According to HSE, the Zr_Si-V_Si associate in low quartz (SiO2) (charge -1, spin 1/2, about C1 symmetry, nucleus: O with 2 Si at 1.61 to 1.62 Å, 2.72 Å from the atom with the most spin) has an a_iso(¹⁷O) of -4.74 MHz, a ¹⁷O anisotropic HFCC A_aniso (A∥ = A_iso + 2A_aniso) of -1.86 MHz, a ¹⁷O quadrupole coupling constant of -5.68 MHz, an EFG asymmetry parameter η of 0.14, a net unpaired spin inside the atomic Voronoi polyhedron of 0.009 electrons and an atomic s spin population ρ_s (PAW sphere) of 0.001 electrons.